Computed values

CaY2Te4 [P2/m], electrons | r2SCAN + spin-orbit coupling (remark: The undoped crystal's own electrons and holes change the coefficient by 10 μV/K or more up to 10¹⁹ per cm³ at 900 K, and the second set's often at heavier doping and lower temperature too. Those values hang on the gap, and on giving electrons and holes the same relaxation time. r2SCAN usually makes a gap too narrow. HSE06 gives these bands a gap of 0.90 eV) | largest ratio of power factor to scattering time at 300 K 7.9 ×10¹⁰ W/(m K² s) | largest ratio of power factor to scattering time at 600 K 26 ×10¹⁰ W/(m K² s) | largest ratio of power factor to scattering time at 900 K 49 ×10¹⁰ W/(m K² s)
ordered ZnSn0.5Si0.5As2 [I-4], electrons | HSE06 + spin-orbit coupling | largest ratio of power factor to scattering time at 300 K 12 ×10¹⁰ W/(m K² s) | largest ratio of power factor to scattering time at 600 K 44 ×10¹⁰ W/(m K² s) | largest ratio of power factor to scattering time at 900 K 83 ×10¹⁰ W/(m K² s)
Hg2CdSeS2 [Cmc2_1], electrons | HSE06 + spin-orbit coupling | largest ratio of power factor to scattering time at 300 K 1.1 ×10¹⁰ W/(m K² s) | largest ratio of power factor to scattering time at 600 K 3.0 ×10¹⁰ W/(m K² s) | largest ratio of power factor to scattering time at 900 K 5.5 ×10¹⁰ W/(m K² s)
ordered W0.5Mo0.5S2 [P-6m2], holes | r2SCAN + spin-orbit coupling (remark: The undoped crystal's own electrons and holes change the coefficient by 10 μV/K or more up to 10¹⁸ per cm³ at 900 K, and the second set's often at heavier doping and lower temperature too. Those values hang on the gap, and on giving electrons and holes the same relaxation time. r2SCAN usually makes a gap too narrow. HSE06 gives these bands a gap of 1.34 eV) | largest ratio of power factor to scattering time at 300 K 3.6 ×10¹⁰ W/(m K² s) | largest ratio of power factor to scattering time at 600 K 11 ×10¹⁰ W/(m K² s) | largest ratio of power factor to scattering time at 900 K 22 ×10¹⁰ W/(m K² s)